Simulation summary

At the HSE06 level, ZrCo3Al2 [P4/mmm] shows a formation energy of -0.24 eV atom⁻¹.
At the r²SCAN level, Sn2Pb9Si [P3m1] shows a formation energy of 0.21 eV atom⁻¹.
According to r²SCAN, Ga4AlP3As2 [R3m] has a formation energy of -0.53 eV atom⁻¹.
According to HSE06, RbNaLi2Te2 [P4mm] (remark: doubtful: it includes the strain energy of another functional's geometry) has a formation energy of -1.13 eV atom⁻¹.